formula; space group; system; functional; remark; result
amorphous Ti60Si15N25 (a-Ti60Si15N25); -; melt-quenched; PBEsol; a learned potential made the glass; density of states at the Fermi level 0.66 states/(eV atom)
monoclinic ZrO2; P21/c; N on O's site next to Nb on Zr's site, charge +1, spin 1/2, on the O site with 3 Zr at a mean 2.09 Å, about C1 symmetry, nucleus: O with 3 Zr at 2.19 to 2.28 Å and 1 Nb at 2.23 Å, 2.85 Å from the atom with the most spin; HSE06; this charge is never the stable one; net p spin on the atom (in its PAW sphere) 0.018 electrons
the reaction CHCCHC* → 2 CHC* on Ni/Si-terminated NiSi(010) (axes b < a < c); -; -; r2SCAN+rVV10//rev-vdW-DF2; "the same calculation in rev-vdW-DF2 missed its lab check; the surface itself rearranges"; activation barrier from the adsorbed reactant 1.39 eV
bare Si0.5Ge0.5(100), with buckled dimers (p(2×2)); -; "B atom (in BCl2; bonded to 2 Cl, and to Ge of the surface) of reacted BCl3 (split into BCl2 (on Ge) and Cl (on Si)), coverage 0.82 per nm²"; PBEsol ΔSCF on r2SCAN+rVV10 geometries; "not checked against measurements; one random arrangement of the alloy; other products may be lower; less sure, as electrons probably drifted into a level that the hole pulls down"; core-level B 1s binding-energy shift (relative to B bonded to 3 Cl in gaseous BCl3) -3.70 eV
cubic Sc2O3; -; F at the O position next to F at the O position, charge -2; r2SCAN; such values missed their lab check; "initial-state O 1s binding-energy shift from the perfect crystal (one atom 2.3 Å from the defect's centre) -0.37 eV; initial-state O 1s binding-energy shift from the perfect crystal (one atom 2.6 Å from the defect's centre) -0.58 eV; initial-state O 1s binding-energy shift from the perfect crystal (one atom 2.9 Å from the defect's centre) -0.65 eV; initial-state O 1s binding-energy shift from the perfect crystal (one atom 3.0 Å from the defect's centre) -0.26 eV; initial-state O 1s binding-energy shift from the perfect crystal (one atom 3.2 Å from the defect's centre) -0.35 eV; initial-state O 1s binding-energy shift from the perfect crystal (one atom 4.0 Å from the defect's centre) -0.25 eV"
As2Se3 (amorphous); -; reaction As-As + HF → As-F + H-As of one molecule with one As-As bond, lowest found in a search over such bonds; PBE0-D3(BJ) on r2SCAN+rVV10 geometries; "barely checked against measurements; a learned potential made the glass; probably about 0.2 eV too low, to judge by coupled cluster on molecules"; transition-state energy (relative to the free gas and the empty glass) 0.92 eV
4H-SiC; -; C vacancy defect next to S at the C position, on the hexagonal site of C and the quasi-cubic site of C, net spin 0 μB at charge +2 and 1 μB at charge +1; HISS; such values missed their lab check; "emission width at 0 K (electron capture at charge +2) 0.37 eV; emission width at 0 K (hole capture at charge +1) 0.37 eV"
the reaction N2H4* → NH2NH* + H* on Ir(111) precovered with 1.9 (Cp) per nm²; -; 1.61 nm² cell; optB88-vdW//rev-vdW-DF2; "the same calculation in rev-vdW-DF2 missed its lab check on clean surfaces' barriers; the layer has a lower arrangement that the search missed; the clean surface's cell may differ in width"; energy of the transition state less that on the clean surface, both relative to the gas 0.43 eV
NiAl; Pm-3m; C-O pair (C off-centre on a vacant Ni site and O off-centre on a vacant Ni site), CsCl type structure, 108-site supercell, 2.73 Å apart, on lattice sites 2.86 Å apart, sharing no host neighbours, C beside 1 Ni and 4 Al, O beside 4 Al; r2SCAN; -; "shortest O-Al distance 1.92 Å; displacement of O off the lattice site 1.38 Å"
bare GaAs(111)A(2×2) slab; -; "reaction Sb(CH3)3(g) → Sb(CH3)2* + CH3* (dissociative adsorption; Sb(CH3)2 goes to the Ga atom and CH3 to the As atom) at two bonded surface atoms (bare Ga and bare As), 1.66 nm² cell"; r2SCAN+rVV10; -; "zero-point correction to the adsorption energy before reaction 0.04 eV; zero-point correction to the reaction energy (from the separated reactants to the product) 0.06 eV"
gas-phase reaction MoCp2 + Si(NH2)(OSiH3)3 → MoH(NHSi(OSiH3)3)Cp2; -; "second reactant: a molecular model of an amino group on oxide; surface modeled: silicon oxynitride"; PW6B95-D3(BJ)//ωB97X-D3(BJ); not checked against measurements; activation enthalpy at 298 K (from separated reactants, triplet path) 121.7 kJ/mol
reaction Al(C2H5)2(Cp)* → Al(C2H5)2* + (Cp)* on Al/Ru-terminated RuAl(110); -; -; rev-vdW-DF2; this method missed its lab check; energy of the transition state relative to the gas-phase reactant -3.01 eV
ZrCpCl3* + AlI3* → ZrCpCl2* + AlClI3* on Al-terminated D0_23-ZrAl3(110); -; -; rev-vdW-DF2; this method puts whole depositions too far uphill; reaction energy (each species adsorbed separately) 0.61 eV
a free-standing (010) film of 10 cation layers cut from θ (C2/m) Al2O3; -; indexed on a 11.8 × 2.9 × 5.6 Å cell, bare; r2SCAN+rVV10; "the same calculation in HSE06 missed its lab check; the k-mesh can miss a band edge"; ionisation energy (from the bulk band edge, mean of both faces) 8.50 eV
amorphous In-Zn oxide (In:Zn = 5:1); -; "O atom (bonded to 3 In and 1 Zn; 3.34 Å from the defect) at interstitial H (charge +1; as a hydroxyl; nearest metals In at 2.6 Å, In at 2.8 Å, In at 2.9 Å, In at 2.9 Å and In at 3.1 Å)"; r2SCAN; "such values missed their lab check; a learned potential made the glass; the sign means little, as η is near 1"; "quadrupole coupling C_Q of ¹⁷O 1.07 MHz; field-gradient asymmetry η 0.96"
solid Re(C5H4I)(CO)3 (C5H4I has SMILES Ic1cc[cH-]c1); -; molecular crystal, space group P212121, 4 formula units per primitive cell; rev-vdW-DF2; this method missed its lab check on differences between like compounds; change in zero-point energy on sublimation -2.3 kJ/mol
H3PO4-promoted hydrolytic Ge-H bond rupture in the Ge(SiH3)3-H cluster of SiGe in water; -; 3 further explicit waters, etchant at 1 mol/L, direct path with no adduct; PBE0-D3(BJ)/SMD//B3LYP-D4; "this method missed its lab check; the change with temperature is unreliable; ωB97M-V's barriers for Ge and SiGe are far above those from measured etch rates"; "log10 of the Eyring rate per bond in s⁻¹ (80 °C, 1 mol/L of etchant) -10.5; log10 of the Eyring rate per bond in s⁻¹ (160 °C, 1 mol/L of etchant) -7.8"
slab model of the orthorhombic Pca21 Hf0.5Zr0.5O2 (101) surface (free-standing, 10 cation layers); -; polar axis c, Hf and Zr in alternate planes, bare; LDA on r2SCAN+rVV10 geometries; "not checked against measurements; it may have no barrier to the lower form; only metastable"; vacuum level at the polarization's positive face minus that at its negative face -2.54 eV
pristine (2×2) adatom–rest-atom Si(111) slab after HBr adsorption at 5.9 per nm²; -; removal of one surface atom as SiBr2(g), 1.53 nm² cell; r2SCAN+rVV10; "not checked against measurements; a rebuilt layer, which a real surface needn't reach; an upper bound"; removal energy (at the easiest site found, with any ligands taken from the surface) 1.98 eV
excess Ga atom in non-crystalline Ta4N; -; relaxed from the largest voids, mean over sites; r2SCAN; a learned potential made the glass; "Bader charge of Ga (at rest) -0.93 e; Bader volume of Ga (at rest) 16.5 Å³; magnetic moment of Ga (at rest) 0 μB; distance from Ga to its nearest atom (at rest) 2.55 Å"
ZB InP; -; Li at the In position, charge -2, atom: P with 1 Li at 2.43 Å and 3 In at 2.52 Å, 2.4 Å from the defect; r2SCAN ΔSCF; "such values missed their lab check, which had only other elements; one k-point can split like atoms by about 0.3 eV"; "core-level P 2p binding-energy shift (relative to the perfect crystal) -1.02 eV; initial-state part of the P 2p shift (relative to the perfect crystal) -1.08 eV; final-state (screening) part of the P 2p shift (relative to the perfect crystal) 0.06 eV"
wurtzite GaN; P63mc; interstitial Pt, charge +1, spin 1/2, about C1 symmetry, nucleus: Ga with 4 N at 1.89 to 2.05 Å and 1 Pt at 2.48 Å, 2.48 Å from the atom with the most spin; HSE06; -; "quadrupole coupling eQVzz/h of ⁶⁹Ga -30.4 MHz; field-gradient asymmetry η 0.86; net spin on the atom (in its Voronoi cell) 0.001 electrons; net s spin on the atom (in its PAW sphere) -0.005 electrons; net p spin on the atom (in its PAW sphere) -0.010 electrons; net d spin on the atom (in its PAW sphere) 0.012 electrons"
gas-phase oxidative addition IrCp + CH3OH → IrH(CH3O)Cp; -; -; transition-state theory with Eckart tunneling on ωB97M-V//ωB97X-D3(BJ); "this method missed its lab check on rates; needs a change of spin, so may be far slower; another path, which needs no crossing of spins, may set the rate; overstated, as the saddle lies below the reactants; may be far slower at low pressure; strong spin-orbit coupling is left out"; "log10 of the reaction probability per collision (100 °C, singlet path, high-pressure limit) 0.0; log10 of the reaction probability per collision (200 °C, singlet path, high-pressure limit) -0.2; log10 of the reaction probability per collision (300 °C, singlet path, high-pressure limit) -0.9; log10 of the reaction probability per collision (400 °C, singlet path, high-pressure limit) -1.5"
BCl3 on the bare IrO2(110) surface; -; coverage 0.83 per nm², reacted: split into BCl2 (on Ir and O) and Cl (on Ir), 1 B-Cl bond opened; vdW-DF2; "the same calculation in r2SCAN+rVV10 missed its lab check; the thin slab distorts; other products may be lower"; reactive adsorption energy from the gas (negative if exothermic) -3.13 eV
amorphous Ga-Zn mixed oxide with a molar Ga-to-Zn ratio of 1:1; -; "H atom (of a hydroxyl; nearest O at 0.978 and 2.10 Å; its O has Zn at 2.05 Å (which has 4 O), Ga at 2.08 Å (5 O), Zn at 2.15 Å (4 O)) at interstitial H (charge +1; as a hydroxyl; nearest metals Zn at 2.4 Å, Ga at 2.4 Å, Zn at 2.4 Å, Ga at 2.6 Å and Zn at 3.0 Å)"; r2SCAN; "such values missed their lab check, which had only other elements; a learned potential made the glass"; "quadrupole coupling C_Q of ²H 0.258 MHz; field-gradient asymmetry η 0.03"
Al2Au; Fm-3m, No. 225; Ni diffusion via vacancies, on Al's site, paired with a vacancy of Al; optB86b-vdW on r2SCAN geometries; "not checked against measurements; an upper bound; activation energies built on it missed their lab check"; "migration barrier (in all three dimensions) 0.89 eV; top of the highest hop in which the guest moves (above the lowest guest-vacancy pair) 0.85 eV"
Ruddlesden-Popper Sr5Ti4O13 with 1 La for Sr and 1 Na for Sr in 2 formula units; -; lowest arrangement found, stress-free, space group P1; r2SCAN+rVV10; not checked against measurements; "effective coordination number of La 10.5; largest displacement of La from its ideal site 0.04 Å; mean bond length of Na 2.672 Å; shortest bond of Na 2.498 Å; effective coordination number of Na 8.7; largest displacement of Na from its ideal site 0.04 Å"
the first transition state in the aqueous cleavage of the Si-O bond of Si(NH2)3-OSiH3 (a cluster model of silicon oxynitride) by OH⁻ with N(CH3)4⁺; -; "3 further explicit waters, etchant at 1 mol/L, its parts already together, associative path; at this point: Si-O forms and H transfer"; ωB97M-V/SMD//B3LYP-D4; -; "Si-O Wiberg bond order (bond to the leaving group) 0.62; intrinsic atomic orbital charge on the central Si 1.75 e; intrinsic atomic orbital charge on the leaving O -1.03 e; Si-O Wiberg bond order (forming bond) 0.21"
amorphous In-Ga oxide (In:Ga = 1:1); -; "Ga atom (neighbours O at 1.83, 1.84 and 1.90 Å; nearest metal Ga at 3.17 Å; 1.62 Å from the defect) with the most spin in its sphere at an O vacancy (charge +1; the missing O was bonded to 1 In and 2 Ga; nearest metals Ga at 1.6 Å, In at 2.1 Å, Ga at 2.8 Å, In at 3.4 Å and Ga at 3.5 Å)"; HSE06 on r2SCAN geometries; "not checked against measurements; a learned potential made the glass; this method's Ga and In couplings were 30 to 70% too small in two measured radicals; the isotropic part lacks core polarization"; "isotropic ⁶⁹Ga hyperfine coupling 1399 MHz; principal ⁶⁹Ga hyperfine value (smallest in size) 1335 MHz; principal ⁶⁹Ga hyperfine value (middle in size) 1340 MHz; principal ⁶⁹Ga hyperfine value (largest in size) 1521 MHz"
gaseous Mn(CF3)(CO)5; -; name: pentacarbonyl(trifluoromethyl)manganese; ωB97M-V//ωB97X-D3(BJ); -; "Mn 3d share of the extra electron's orbital in the fragmented anion 45 %; C 2p share of the extra electron's orbital in the fragmented anion 28 %; O 2p share of the extra electron's orbital in the fragmented anion 14 %; C 2s share of the extra electron's orbital in the fragmented anion 6 %; share of the extra electron's orbital in the fragmented anion that lies outside the free atoms' occupied shells 5 %; root-mean-square radius of the extra electron's orbital in the fragmented anion 1.8 Å"
wurtzite-phase Al0.67Sc0.33N(0001) layer between two molybdenum (110) contacts held at the same potential; -; 8 cation planes thick, ordered alloy with zigzag chains of the rarer cation, bcc Mo strained to fit the film, abrupt single-domain model, with 1/3 N removed and 1/3 O added for each outermost cation at its top interface, polarized toward the top interface; LDA on r2SCAN+rVV10 geometries; not checked against measurements; out-of-plane electric field in the film (negative if it opposes the polarization) -0.9 MV/cm
beta-Si3N4; P63/m; interstitial Rh, charge +2, spin 1/2, about Ci symmetry, nucleus: Rh with 6 N at 2.29 to 2.49 Å, part of the defect and with the most spin; HSE06; "transition-metal guests' couplings missed their lab check; the orbital term is left out, and may be large"; "principal ¹⁰³Rh hyperfine value (smallest in size) 4.71 MHz; principal ¹⁰³Rh hyperfine value (middle in size) 51.1 MHz; principal ¹⁰³Rh hyperfine value (largest in size) 81.6 MHz; core-polarization part of the isotropic ¹⁰³Rh hyperfine coupling 15.2 MHz"